* Fe4Sr2Ba2O9 (space group P4/mmm): r2SCAN meta-GGA energy of formation -2.28 eV per atom
* Ir5Cu3 (space group P-6m2): r2SCAN meta-GGA volume 13.4 Å³ per atom
* CuLaSe2 (space group P21/c): HSEsol energy of formation -1.58 eV per atom
* SnAuCs2 (space group P-4), NM calculation: r2SCAN meta-GGA volume 45.5 Å³ per atom
* CrRb3F7 (space group P4/mbm): r²SCAN+U density 3.87 g/cm³, energy above competing phases 2 meV/atom
* In2NiLu6 (space group Immm), NM calculation: r2SCAN meta-GGA energy of formation -0.37 eV per atom
* NiMgRb2Br6 (space group P-3m1): r²SCAN+rVV10 energy of formation -1.52 eV per atom
* Mn4Rb3F12 (space group Pmmm): r2SCAN meta-GGA energy of formation -2.98 eV per atom
* LaAsSe (space group P21/m): r²SCAN+rVV10 volume 25.7 Å³ per atom
* KBaBiCl6 (space group P-31c): r²SCAN+rVV10 density 3.27 g/cm³, energy above competing phases 89 meV/atom, cohesive energy 3.53 eV/atom
* Ni4LuAs2 (space group P42/mnm): r2SCAN meta-GGA energy of formation -0.62 eV per atom
* AgLuKTe4 (space group P4/nmm): r²SCAN+rVV10 energy of formation -0.86 eV per atom
* Ru3TmB2 (space group P6/mmm): DFT (PBE) (remark: 4f moments left out) net moment 0.00 μB per atom
* PNF2 (space group Cmc21): DFT (PBE) net moment 0.00 μB per atom
* RuU5N3 (space group P4/mmm): r2SCAN meta-GGA largest atomic moment 1.60 μB, magnetisation 0.76 T, size of the spin polarisation at Fermi level 56 %, lead of parallel spins over the best other order 15 meV per magnetic atom
* Ba2S2O7 (space group Pm): r²SCANh energy of formation -2.45 eV per atom